DFT results

Task: estimate the LDA result for NiCo3Ti2Si2Ge2 in C2, no. 5 (remark: doubtful: it includes the strain energy of another functional's geometry).
Answer: energy of mixing from Ti2Co3NiSi4 and Ti2Co3NiGe4 in the C222 structure 0.910 meV/atom

Task: estimate the r²SCAN result for an Al-for-Zn substitution in ZnCdS2 in I-4m2, no. 119 (1 in every 8 substituted).
Answer: computed widest gap near the Fermi level 1.810 eV and computed gap between filled and empty levels 0.000 eV